Simulation summary

Calculations on a (110) slab of GaIn4Ti5 in No. 123 (6.2 Å thin film) with PET-OMat-S (machine-learned potential) yield a γ_surf of 1.17 J m⁻².
Calculations on a (110) slab of AuLaBa2 in No. 99 (13.8 Å thin film) with WC (remark: doubtful: it includes the strain energy of another functional's geometry) yield a γ_surf of 0.71 J m⁻².
With DFT (PBEsol), we obtain for a (010) slab of ZnCdMg2Se4 in No. 8 (6.3 Å thin film) a γ_surf of 0.41 J m⁻².
Calculations on the (010) surface of Ag2S3 in Fdd2 (12.3 Å film) with r²SCAN+D3(BJ)-ATM yield a γ_surf of 0.30 J m⁻².
Calculations on the (100) surface of AuGa in Pnma (6.1 Å film) with PET-OMat-S (machine-learned potential) yield a γ_surf of 0.62 J m⁻².
With DFT (PBEsol), we obtain for a (100) slab of ScCaSb in No. 139 (6.7 Å thin film) a γ_surf of 0.97 J m⁻².
Calculations on a (110) slab of Ga2NP in No. 26 (6.1 Å thin film) with PET-OMAD-S (machine-learned potential) yield a γ_surf of 0.76 J m⁻².
With r2SCAN meta-GGA, we obtain for a (11-20) slab of CuSiAsS in No. 160 (5.6 Å thin film) a γ_surf of 0.67 J m⁻².
With HSE06 hybrid DFT, we obtain for the (010) surface of Co6GaAl5 in Cmmm (18.0 Å film) (remark: doubtful: it includes the strain energy of another functional's geometry) a γ_surf of 2.47 J m⁻².
Calculations on a (010) slab of Ag2Te3 in No. 71 (13.0 Å thin film) with r²SCAN+D3(BJ) yield a γ_surf of 0.62 J m⁻².
With r²SCAN+rVV10, we obtain for a (100) slab of Ta2ZnO6 in No. 44 (11.3 Å thin film) a γ_surf of 1.35 J m⁻².
With DFT-LDA, we obtain for a (11-20) slab of AgBaP in No. 194 (11.1 Å thin film) (remark: doubtful: it includes the strain energy of another functional's geometry) a γ_surf of 0.93 J m⁻².
Calculations on a (100) slab of PtLaBN in No. 129 (5.7 Å thin film) with HSE06 hybrid DFT (remark: doubtful: it includes the strain energy of another functional's geometry) yield a γ_surf of 1.67 J m⁻².
With DFT (PBEsol), we obtain for the (10-10) surface of SrNiCu2Ga4 in R-3m (4.7 Å film) a γ_surf of 1.02 J m⁻².
With r2SCAN meta-GGA, we obtain for a (100) slab of K2NiF4-type Ca2SiO4 in No. 139 (7.1 Å thin film) a γ_surf of 1.30 J m⁻².
Calculations on a (11-20) slab of BiZnSrH in No. 156 (6.7 Å thin film) with r²SCAN+D4 yield a γ_surf of 0.65 J m⁻².